Simulation summary

| compound | symmetry | system | method | remark | result |
|---|---|---|---|---|---|
| MgHg4S4Se | #44 | - | optPBE-vdW | - | volume 27 Å^3/atom |
| TiV2Ru intermetallic | #216 | neutral vanadium antisite on the ruthenium site, 32 atoms per supercell | HSEsol | - | DOS within ~0.4 eV of E_F 0.942 states/eV per atom |
| Ca2PtAu intermetallic | #38 | Na_Ca (next to 4 Au and 3 Pt), on 1 of 12 sublattice sites | DFT (PBEsol) | - | substitutional energy 1.4 eV |
| Co5Ni2 intermetallic | #12 | - | AM05 | - | magnetic moment 1.3 μ_B/atom |
| Y8P3S4 | #12 | neutral V_Y (next to 2 P and 3 S), vs. pure elements, 30 atoms/cell | LAK | doubtful: it includes the strain energy of another functional's geometry | defect formation enthalpy ΔH_f 2.2 eV |
| nickel oxide (Ni5O8) | #12 | (100) surface plane, 9.0 Å thick | DFT (PBEsol) | not the ground state | WF 5.5 eV |
| NbMo8 intermetallic | #139 | (110) surface plane, 13.3 Å thick | r²SCAN+D3(BJ) | - | WF 4.5 eV |
| Ca2AlGeP | #11 | - | r²SCAN+SOC | - | ΔH_f -0.9 eV per atom |
| α-V2O5 | Pmmn | As substituting for O (1-fold site), 1 in 20 | DFT (PBEsol) | - | substitutional energy 2.8 eV |
| barium indium gold germanide (BaInAuGe2) | #107 | neutral V_Ge, 25 atoms per supercell | DFT (PBEsol) | - | DOS within ~0.4 eV of E_F 0.404 states/eV per atom |
| In5CP4 | #87 | - | PET-OMAD-S (machine-learned potential) | - | elastic constant C44 24.59 GPa; Γ-point frequency of the computational cell's topmost phonon branch 400.3 cm-1; ν_H 0.306; speed of sound (longitudinal, polycrystalline) 4.595 km s⁻¹; S-wave velocity of the polycrystalline material 2.429 km s⁻¹; θ_D from the mean sound velocity 303.1 K |
| barium silver arsenide (Ba2Ag6As5) | #139 | neutral V_Ba, vs. pure elements, 26 atoms/cell | r²SCAN+SOC | doubtful: it includes the strain energy of another functional's geometry | defect formation enthalpy ΔH_f 3.8 eV |